Computed values

crystal, system, theory, remark, result
the reaction Ru(acac)2(CO)2* → Ru(CH3C(O)CHC(CH2)O)(acac)(CO)2* + H* on Ru(10-15) precovered with 5.9 O per nm², "1.69 nm² cell, acac: acetylacetonate", harmonic transition-state theory on rev-vdW-DF2, "this method missed its lab check on clean surfaces' barriers; the layer rearranges into a higher form than its reference, and a lower one may exist; the search may have missed a lower arrangement of the layer; may be too fast, as any rise to the separated fragments isn't counted", "log10(k_f/s⁻¹) at 200 °C 3.9; log10(k_f/s⁻¹) at 300 °C 5.5; log10(k_f/s⁻¹) at 400 °C 6.6; log10 of the reactive sticking probability at 300 °C, assuming no blocking by the layer -0.1"
reaction Al(Me-amd)(CH3)2* → Al(Me-amd)(CH3)* + CH3* on Al/Cu-terminated θ-CuAl2(101), "Me-amd: N,N'-dimethylacetamidinate", harmonic transition-state theory on r²SCAN+rVV10//rev-vdW-DF2, the same calculation in rev-vdW-DF2 missed its lab check on barriers, "log10(k_f/s⁻¹) at 200 °C 11.2; log10(k_f/s⁻¹) at 300 °C 11.4; log10(k_f/s⁻¹) at 400 °C 11.6; log10 of the reverse rate constant in s⁻¹ at 300 °C, per site at unit coverages 7.1; log10 of the reactive sticking probability at 300 °C 0.0"
step cyclo[C(CH3)(SiH3)CHCHCHCH]* → cyclo[C(CH3)(SiH2)CHCHCHCH]* + H* on silicon-terminated HfSi(210) (axes b < c < a), -, harmonic transition-state theory on rev-vdW-DF2, this method missed its lab check on barriers, "log10(k_f/s⁻¹) at 200 °C 12.0; log10(k_f/s⁻¹) at 300 °C 12.0; log10(k_f/s⁻¹) at 400 °C 12.1; log10 of the reverse rate constant in s⁻¹ at 300 °C, per site at unit coverages 12.6; log10 of the reactive sticking probability at 300 °C 0.0"
"SiH3SiHSiH3(ads) → SiH3SiH(ads) + SiH3(ads) on NiSi(010) (Ni–Si termination, axis order b < a < c)", -, harmonic transition-state theory on optB88-vdW//rev-vdW-DF2, the same calculation in rev-vdW-DF2 missed its lab check on barriers; the surface itself rearranges; an adsorbate has partly split, log10(k_f/s⁻¹) at 200 °C 11.1; log10(k_f/s⁻¹) at 300 °C 11.5; log10(k_f/s⁻¹) at 400 °C 11.7